DFT results

With PBEsol ΔSCF on HSE06 geometries, we obtain for a Si atom (bonded to 4 O at 1.59 to 1.61 Å; 6.1 Å into the amorphous SiO2 from the interface) in a stack of SiO2 on Si(001) under 1.5% biaxial compression (remark: atoms' shifts narrowly missed their lab check; one small model of the interface; the frozen core made Si's shifts 12% too large in test molecules; includes this model's interface dipole) a core-level Si 2p binding-energy shift (relative to the mean line inside the Si) of 3.78 eV, an initial-state part of the Si 2p shift (relative to the mean line inside the Si) of 1.36 eV and a final-state (screening) part of the Si 2p shift (relative to the mean line inside the Si) of 2.42 eV.